Sr₂Au₂PAs [P6̄m2, hexagonal]; PBEsol+D3; atomic volume: 23 Å³/atom
Pd₂Al [I4/mcm, tetragonal]; GGA-PBEsol; electronic density of states near the Fermi level (within about 0.2 eV): 0.368 states/eV per atom